Simulation summary

gaseous B(iPr)3⁺, doublet, cation of: triisopropylborane
functional: ωB97X-D3(BJ)
minimum B–C distance between central atom and ligand: 1.539 Å
longest B–C distance from the central atom to a ligand: 1.832 Å
smallest C–B–C bond angle: 110 deg
largest angle subtended at B by two C atoms: 136 deg